[r2SCAN+rVV10] α-cristobalite SiO2(101) surface with 4.9 single silanol groups per nm², band of the Si-O stretch of OH bonded to Si (mixed with the bend of OH bonded to Si; the lower in wavenumber of 2 such; one mode per cell) at the reacting site after the step O-HfCl3* + H2O → O-HfCl2(OH)* + HCl (earlier: HfCl4 binds at O-H and loses Cl as HCl), 1.6 nm² per periodic cell (remark: not checked against measurements; the product may have lower forms): absolute IR intensity A per cell (E-field perpendicular to the surface) = 65 km/mol